tetragonal potassium hexafluoroniobate (KNbF₆) (space group P4₂/mcm), start: r²SCAN, carriers: electrons; G0W0@r²SCAN, with spin-orbit coupling where it matters, at 300 K; electron DOS effective mass (G0W0) 33.6 mₑ
WS₂(0001) grown on BeSiN₂(100); r²SCAN+rVV10; W_sep 0.408 J m-2; shortest distance across the interface 2.98 Å; interfacial dipole shift -0.279 eV
AgCu₂PS₄(010) grown on TiO₂(100) (P4₂/mnm); r²SCAN+rVV10 with HSE06 band edges; VBO (AgCu₂PS₄ relative to TiO₂) 2.33 eV; CBO (AgCu₂PS₄ relative to TiO₂) 1.45 eV
NiSi₂(111) grown on cubic GaN(100), lattice match 3; r²SCAN+rVV10; shortest distance across the interface 1.67 Å
rock salt-structured NaF(110) covered by Sn(100); r²SCAN+rVV10; interface spacing 2.81 Å
PdSi/Si(111) interface; r²SCAN with HSE06 band edges; electron injection barrier 0.601 eV; hole injection barrier 0.518 eV
Be(0001) grown on InVO₄(011); r²SCAN+rVV10 (remark: this method failed a lab check: work of separation); W_sep 2.23 J m-2
PdCu₃(110) grown on RbYS₂(10-14); r²SCAN+rVV10; shortest distance across the interface 2.22 Å; interfacial dipole shift 1.60 eV